Task: estimate the HSE06 ΔSCF on r²SCAN+rVV10 geometries result for an F atom (in C5HF6O2; bonded to C; F-C 1.35 Å; one of 3 alike) of reacted hexafluoroacetylacetone (enol) (split into C5HF6O2 (on Hf and O) and H (on O)) on clean (001)-oriented monoclinic HfO$_2$ surface (adsorption density 0.95 nm⁻²) (remark: not checked against measurements; the surface is metastable, as it has a lower form; other products may be lower).
Answer: core-level F 1s binding-energy shift relative to F bonded to C in gaseous Hhfac, a mean over 3 such atoms -1.94 eV

Task: estimate the PBEsol ΔSCF on r²SCAN+rVV10 geometries result for an F atom (bonded to C of the surface) of reacted ClF3 (split into ClF (with no bond to the surface), CH3F (with CH3 from the slab, with no bond to the surface) and F (on Si)) on Si(111), with one CH3 on each top Si atom (coverage 0.87 per nm²) (remark: not checked against measurements; other products may be lower; less sure, as electrons probably drifted into a level that the hole pulls down).
Answer: F 1s core-electron binding-energy shift relative to molecular ClF$_3$ in the gas phase, F bound to Cl, mean over 3 atoms -1.62 eV

Task: estimate the PBEsol ΔSCF on r²SCAN+rVV10 geometries result for an F atom (bonded to W, and to Al of the surface; accepting an H bond from N) of intact adsorbed WF6 on AlN(10$\bar{1}$0) with one OH on each surface Al atom and one H on each surface N atom (adsorption density 1.08 nm⁻²) (remark: not checked against measurements; the surface is metastable, as it has a lower form; partly dissociated, with a bond stretched by over 18%; at best metastable, as a reacted form is lower; a bond of the surface opens).
Answer: E$_B$(F 1s) − E$_B$(F 1s, F bonded to W in WF$_6$ gas) -2.54 eV

Task: estimate the HSE06 ΔSCF on r²SCAN+rVV10 geometries result for an F atom (bonded to Xe, and to Zr of the surface) of intact adsorbed XeF2 on clean ($\bar{1}$11)-oriented monoclinic ZrO$_2$ surface (adsorption density 0.75 nm⁻²) (remark: not checked against measurements; at best metastable, as a reacted form is lower; less sure, as electrons probably drifted into a level that the hole pulls down).
Answer: E$_B$(F 1s) − E$_B$(F 1s, F bonded to Xe in XeF$_2$ gas) -0.76 eV